Calculations on layered hexagonal (held flat) GaN with Mg on 16.7% of the cation sites and Zr on 16.7% of the cation sites (clamped to the wurtzite phase's (0001) plane at 0% biaxial strain, one quasi-random Ga32Mg8Zr8N48 cell) with HSE06 on r2SCAN+rVV10 geometries (remark: this method missed its lab check) yield a computed band gap (counting any defect levels) of 2.5 eV.